First-principles data

Formula	Case	Functional	Mean ruthenium–ammonia bond length [Å]	Ru–O(H) bond length (avg.) [Å]	Average Ru–O distance to the coordinated water molecules [Å]	Count of donated hydrogen bonds to outer-sphere water	Number of hydrogen bonds donated to the solute by outer-shell water molecules
aqueous [Ru(NH3)4(OH)(H2O)]⁺ ion	octahedrally coordinated, singlet spin state	B3LYP-D4/C-PCM with 12 explicit outer waters	2.140	2.177	2.213	6	2